First-principles data

r2SCAN predicts that the CrRhSnO6 (100) surface (P4_2nm) (outermost layer 3 O, subsurface CrRhSn) has a Cr magnetic moment (topmost sites, within atomic spheres) of 0.99 Bohr magnetons and a Rh magnetic moment (topmost sites, within atomic spheres) of 0.39 Bohr magnetons.
r2SCAN gives the UGeS (100) surface (P4/nmm) (outermost layer a half layer of UGeS, subsurface UGeS) a U magnetic moment (topmost sites, within atomic spheres) of 2.48 Bohr magnetons.
r2SCAN predicts that the Co2FeAl (100) surface (P4/mmm) (outermost layer a half layer of Co, subsurface FeAl) has a Co magnetic moment (topmost sites, within atomic spheres) of 2.04 Bohr magnetons and a Fe magnetic moment (topmost sites, within atomic spheres) of 3.12 Bohr magnetons.
r2SCAN gives the Eu2Ge (100) surface (Pnma) (outermost layer Eu, subsurface Eu and 2 Ge) a Eu magnetic moment (topmost sites, within atomic spheres) of 6.98 Bohr magnetons.
r2SCAN+U gives the SrMn(SeO4)2 (2-1-112) surface (R-3) (outermost layer 2 O (out of SrMn(SeO4)2), subsurface SrMnSe2O6 (out of SrMn(SeO4)2) and SrMn(SeO4)2) a Mn magnetic moment (topmost sites, within atomic spheres) of 4.18 Bohr magnetons.
r2SCAN+U predicts that the (100) surface of MnSc2O4 (Fd-3m) (ending in half a plane of Mn over 2 O) has a Mn magnetic moment (topmost sites, within atomic spheres) of 3.70 Bohr magnetons.
r2SCAN predicts that the (100) surface of Y4Co4Ga (C2/m) (ending in Y over Y and Co) has a Co magnetic moment (topmost sites, within atomic spheres) of 1.48 Bohr magnetons.
r2SCAN gives the Ca2Ni7 (0001) surface (R-3m) (outermost layer a half layer of Ni, subsurface Ca) a Ni magnetic moment (topmost sites, within atomic spheres) of 0.59 Bohr magnetons.